wurtzite magnesium telluride; r2SCAN+rVV10; density: 3.77 g/cm³; energy above competing phases: -494 meV/atom; cohesive energy: 3.18 eV/atom; vs expt.: density 3.86 g/cm³ (wurtzite, calculated (X-ray) density); MgTe (phase not stated): cohesive energy 2.86 eV per atom (heats of formation)
Rb3PS4 [Pnma], (210) surface; r2SCAN+rVV10; surface energy: 0.35 J/m²
scheelite-type barium tungstate [I4$_1$/a]; DD-RSH-CAM; calculated band gap by DD-RSH-CAM: 8.20 eV
Ag$_4$Al$_7$ (311) [C2/m]; DFT-r2SCAN; work function: 4.27 eV
AlB$_{15}$Se$_{16}$ [Cm]; r2SCAN+D4; bulk modulus: 46 GPa
MgNi$_8$Co$_3$(PO$_4$)$_8$ [P1]; r2SCAN+U; formation energy: -2.09 eV per atom
HfNbGaC [P-3m1]; DFT-r2SCAN; magnetic moment: 0.00 μB per atom
ordered Cd$_{0.8}$Zn$_{0.2}$Te [R3m]; r2SCAN+rVV10; volume: 33.3 Å³ per atom
MgPdAl [P63/mmc]; DFT-r2SCAN; magnetic moment: 0.00 μB per atom
Zr$_3$CuS [Cmcm]; DFT-HSE06; calculated band gap: 0.00 eV
KPtAs [P6$_3$/mmc]; DFT-r2SCAN; density: 6.58 g/cm³; energy above competing phases: 135 meV/atom; cohesive energy: 3.65 eV/atom; states at Fermi level: 0.74 per eV per atom
La$_2$FeO$_5$ [P2$_1$/c]; DFT-HSE06; volume: 15.2 Å³ per atom